Simulation summary

| Formula | Symmetry | Method | Result |
|---|---|---|---|
| Y2MgPtO6 | P2_1/c | r2SCAN | per-atom electron population of the occupied Y(4d) states 1.2; Y 4d-band center vs. VBM (occupied states) -3.62 eV; per-atom electron population of the occupied Pt(5d) states 7.6; Pt 5d-band center vs. VBM (occupied states) -3.79 eV; per-atom electron population of the occupied O(2p) states 5.0; O 2p-band center vs. VBM (occupied states) -3.12 eV |
| U2PuN3 | Immm | r2SCAN | per-atom electron population of the occupied Pu(5f) states 5.1; mean energy of the filled plutonium 5f states measured from the Fermi level -1.05 eV; per-atom electron population of the occupied N(2p) states 3.7; mean energy of the filled nitrogen 2p states measured from the Fermi level -3.65 eV |
| Tl2ThI4Br2 | C2/m | r²SCAN+rVV10 | per-atom electron population of the occupied I(5p) states 5.2; I 5p-band center vs. VBM (occupied states) -1.17 eV; per-atom electron population of the occupied Br(4p) states 5.3; Br 4p-band center vs. VBM (occupied states) -1.72 eV |
| Ca2Rh5SiB2 | P4/mbm | r2SCAN | per-atom electron population of the occupied Rh(4d) states 8.4; mean energy of the filled rhodium 4d states measured from the Fermi level -2.97 eV; per-atom electron population of the occupied Si(3p) states 2.9; mean energy of the filled silicon 3p states measured from the Fermi level -4.05 eV; per-atom electron population of the occupied B(2p) states 2.5; mean energy of the filled boron 2p states measured from the Fermi level -4.23 eV |
| BaTc(PO4)2 | C2/m | r2SCAN | per-atom electron population of the occupied Ba(5p) states 6.0; Ba 5p-band center vs. VBM (occupied states) -11.41 eV; per-atom electron population of the occupied Tc(4d) states 4.7; Tc 4d-band center vs. VBM (occupied states) -3.50 eV; per-atom electron population of the occupied P(3p) states 1.0; P 3p-band center vs. VBM (occupied states) -6.18 eV |
| Th2RuIr3Si4 | P-4m2 | r2SCAN | per-atom electron population of the occupied Ir(5d) states 8.0; mean energy of the filled iridium 5d states measured from the Fermi level -3.43 eV; per-atom electron population of the occupied Si(3p) states 2.7; mean energy of the filled silicon 3p states measured from the Fermi level -3.97 eV |
| ordered Y3In0.75Al0.25 | P4/mmm | r2SCAN | per-atom electron population of the occupied Al(3p) states 2.5; mean energy of the filled aluminum 3p states measured from the Fermi level -1.60 eV |
| Na3Ba2SrBiSb2 | Amm2 | r²SCAN+rVV10 | per-atom electron population of the occupied Sb(5s) states 1.8; Sb 5s-band center vs. VBM (occupied states) -7.89 eV; per-atom electron population of the occupied Sb(5p) states 4.9; Sb 5p-band center vs. VBM (occupied states) -1.03 eV |
| Tl2PbGe2S6 | C2/c | r²SCAN+rVV10 | per-atom electron population of the occupied Tl(6s) states 1.9; Tl 6s-band center vs. VBM (occupied states) -4.00 eV; per-atom electron population of the occupied Tl(6p) states 0.9; per-atom electron population of the occupied Pb(6s) states 2.0; Pb 6s-band center vs. VBM (occupied states) -6.59 eV; per-atom electron population of the occupied Pb(6p) states 1.5 |
| FeNp2N3 | Immm | r2SCAN | per-atom electron population of the occupied N(2p) states 3.9; mean energy of the filled nitrogen 2p states measured from the Fermi level -4.10 eV |
| Cr(SO4)2Br | C2/m | r²SCAN+U+rVV10 | per-atom electron population of the occupied O(2p) states 4.8; mean energy of the filled oxygen 2p states measured from the Fermi level -3.62 eV |
| BaZnAs2 | Cmcm | r²SCAN+rVV10 | per-atom electron population of the occupied Ba(5p) states 6.0; mean energy of the filled barium 5p states measured from the Fermi level -13.79 eV; per-atom electron population of the occupied Zn(3d) states 10; mean energy of the filled zinc 3d states measured from the Fermi level -7.67 eV; per-atom electron population of the occupied As(4s) states 1.8; mean energy of the filled arsenic 4s states measured from the Fermi level -10.83 eV |